Calculated properties

DFT (PBEsol) run on CaRu2C2 in I4/mmm, (100) surface, 3.8 Å film finished: workfunction = 4.34 eV
MS-PBEl run on TaGeTe4 in Cmc21 finished: density of states within about 0.4 eV of the Fermi energy = 0.396 states/eV per atom
DFT (PBEsol) run on Ge8SiSn5 in No. 8, indium incorporated on the tin sublattice (In_Sn) (site 2 of 5), sublattice concentration 1/15 finished: density of states within about 0.4 eV of the Fermi energy = 0.114 states/eV per atom
hybrid DFT (HSE06) run on Ga2MgSe2Te2 in No. 5 finished: calculated max. energy gap near E_F = 2.372 eV, calculated E_gap (HOMO-LUMO) = 2.372 eV